Simulation summary

With r2SCAN molecular dynamics, we obtain for one impact of a neutral 25 eV H atom on bare (110) face of W (incident along the normal, aimed at a point 0.1 Å from the highest W atom, on a line that passes 0.10 Å from W at the top and 1.48 Å from W 2.1 Å below the top, slab at 0 K, depths below the host's highest atom, negative above it) (remark: one trajectory, not a mean; leaves out the loss to the electrons, which may be larger) a kinetic energy of the projectile (at 0.1 fs) of 25.41 eV, a kinetic energy of the projectile (at 1 fs) of 26.63 eV, a kinetic energy of the projectile (at 1.9 fs) of 27.11 eV, a kinetic energy of the projectile (at 2.8 fs) of 14.85 eV, a kinetic energy of the projectile (at 3.4 fs) of 0.47 eV and a kinetic energy of the projectile (at 4.4 fs) of 23.06 eV.

Calculations on one impact of a neutral 50 eV Ar atom on pristine monoclinic HfO2(-111) (incident along the normal, on a line that passes 0.83 Å from O 1.0 Å below the top and 1.46 Å from Hf 1.5 Å below the top, slab at 0 K, depths below the host's highest atom, negative above it) with r2SCAN molecular dynamics (remark: one trajectory, not a mean) yield a kinetic energy of the projectile (at 26.5 fs) of 11.99 eV, a kinetic energy of the projectile (at 31.8 fs) of 12.63 eV, a kinetic energy of the projectile (at 93.7 fs) of 1.41 eV, a kinetic energy of the projectile (at 214.4 fs) of 1.08 eV, a kinetic energy of the projectile (at 279.7 fs) of 3.21 eV and a kinetic energy of the projectile (at 339.9 fs) of 3.88 eV.

Calculations on one impact of a neutral 30 eV Ar atom on graphite (0001) substrate (incident along the normal, on a line that passes 0.08 Å from C at the top and 1.36 Å from C at the top, slab at 0 K, depths below the host's highest atom, negative above it) with r2SCAN molecular dynamics (remark: one trajectory, not a mean) yield a kinetic energy of the projectile (at 69 fs) of 3.27 eV, a kinetic energy of the projectile (at 82.2 fs) of 6.93 eV and a kinetic energy of the projectile (at 93.3 fs) of 7.42 eV.

With r2SCAN molecular dynamics, we obtain for one impact of a neutral 6.8 eV Xe atom on bare (111) face of Pt (incident at 30° from the normal, on a line that passes 1.38 Å from Pt at the top and 1.86 Å from Pt at the top, slab at 0 K, depths below the host's highest atom, negative above it) (remark: one trajectory, not a mean) a kinetic energy of the projectile (at 122.8 fs) of 2.69 eV, a kinetic energy of the projectile (at 152.8 fs) of 3.03 eV, a kinetic energy of the projectile (at 211.7 fs) of 3.47 eV, a kinetic energy of the projectile (at 240.4 fs) of 3.49 eV, a kinetic energy of the projectile (at 269.2 fs) of 3.47 eV and a kinetic energy of the projectile (at 327 fs) of 3.41 eV.

Calculations on one impact of a neutral 75 eV Ar atom on bare (100) face of Si with tilted dimers in p(2×2) periodicity (incident along the normal, aimed at a point 0.1 Å from the highest Si atom, on a line that passes 0.10 Å from Si at the top and 1.82 Å from Si 1.4 Å below the top, slab at 0 K, depths below the host's highest atom, negative above it) with r2SCAN molecular dynamics (remark: one trajectory, not a mean) yield a kinetic energy of the projectile (at 0.7 fs) of 74.99 eV, a kinetic energy of the projectile (at 4.1 fs) of 74.81 eV, a kinetic energy of the projectile (at 7.5 fs) of 73.90 eV, a kinetic energy of the projectile (at 11 fs) of 70.91 eV, a kinetic energy of the projectile (at 14.7 fs) of 46.03 eV and a kinetic energy of the projectile (at 16.4 fs) of 21.25 eV.

With r2SCAN molecular dynamics, we obtain for one impact of a neutral 5 eV F atom on bare (110) face of Mo (incident along the normal, aimed at a point 0.1 Å from the highest Mo atom, on a line that passes 0.10 Å from Mo at the top and 1.47 Å from Mo 2.1 Å below the top, slab at 0 K, at the moment of the greatest force on the projectile) (remark: the total energy wasn't well conserved; one trajectory, not a mean) a kinetic energy of the projectile of 0.04 eV.